Computed values

At the GGA-PBEsol level, Ba3B2P4 (P212121) (remark: without LO-TO splitting) shows a top optical phonon of 1162 cm⁻¹.
At the MACE-MPA-0 (machine-learned potential) level, orthorhombic SnHf$_2$SiO$_8$ (Immm, orthorhombic) (remark: without LO-TO splitting) shows a top optical phonon of 787 cm⁻¹.
At the WC level, rhombohedral aluminum hydride (AlH$_3$) (R$\bar{3}$c, rhombohedral) (at 4.5 gigapascals) (remark: without LO-TO splitting) shows a top optical phonon of 1903 cm⁻¹.
At the MACE-MPA-0 (machine-learned potential) level, tetragonal strontium barium hydride (SrBaH$_4$) (P4/mmm, tetragonal) (remark: without LO-TO splitting) shows a top optical phonon of 980 cm⁻¹.
According to PBE+D3(BJ), trigonal In$_4$Se$_3$S (P3m1, trigonal) (remark: without LO-TO splitting) has a top optical phonon of 262 cm⁻¹.
At the r²SCAN level, rhombohedral B$_6$P (R$\bar{3}$m, rhombohedral) (at 6 gigapascals) (remark: without LO-TO splitting) shows a top optical phonon of 1100 cm⁻¹.
At the RPBE level, a sheet of rhenium telluride (ReTe$_2$) (remark: without LO-TO splitting) shows a top optical phonon of 217 cm⁻¹.
According to PET-OMat-S (machine-learned potential), monoclinic Ni$_2$Cu$_3$Al intermetallic (Pm, monoclinic) (remark: without LO-TO splitting) has a top optical phonon of 340 cm⁻¹.